DFT results

r2SCAN predicts that As substituting for Se (AsSe) (site 1 of 4) in niobium tungsten molybdenum selenide NbWMo2Se8 (Pmm2) (1 of 16 replaced) (remark: doubtful: it includes the strain energy of another functional's geometry) has a substitution energy of 1.67 eV.

r2SCAN+rVV10 gives Fe substituting for Al (FeAl) (site 2 of 3) in aluminum indium gallium nitride Al3InGa2N6 (P1) (1 of 9 replaced) (remark: doubtful: it includes the strain energy of another functional's geometry) a substitution energy of 3.48 eV.

r2SCAN predicts that Ta substituting for Zr (TaZr) in Zr-Al compound ZrAl3 (C2/m) (1 of 8 replaced) has a substitution energy of 1.03 eV.

PBE gives Ru substituting for Co (RuCo) in manganese cobalt boride MnCoB4 (Pmm2) (1 of 4 replaced) (remark: doubtful: it includes the strain energy of another functional's geometry) a substitution energy of -0.20 eV.

MACE-MPA-0 (machine-learned potential) gives P substituting for Te (PTe) (6-fold site) in InSbSTe2 (R3m) (1 of 14 replaced) (remark: doubtful: it includes the strain energy of another functional's geometry) a substitution energy of 1.21 eV.

PBE gives P substituting for S (site 4 of 4) in CdZn2S3 (R3) (1 in 12) a substitution energy of 2.29 eV.

PBE gives Fe substituting for Ru in RuCo3GeSi3 (R3) (1 in 4) a substitution energy of 0.21 eV.

PBEsol predicts that Si substituting for B (site 2 of 2) in Al2BAs3 (P3m1) (1 in 6) has a substitution energy of -0.96 eV.

PET-OMat-S (machine-learned potential) gives Rb substituting for Ba (RbBa) in Ba2ZnTeO6 (I4/mmm) (1 of 6 replaced) a substitution energy of 4.49 eV.

PBEsol predicts that Se substituting for As (SeAs) (site 1 of 4) in In5PAs4 (Cm) (1 of 12 replaced) (remark: doubtful) has a substitution energy of -0.19 eV.

PBE gives Ru substituting for Os (RuOs) in osmium silver sulfide OsAgS3 (R3c) (1 of 6 replaced) a substitution energy of -0.52 eV.

MACE-MPA-0 (machine-learned potential) predicts that Ag substituting for Ir (AgIr) in Ir-Pd compound Ir2Pd (I4/mmm) (doped at 1 in 18, biaxially strained by -0.8% in the (001) plane) has a substitution energy of 1.02 eV.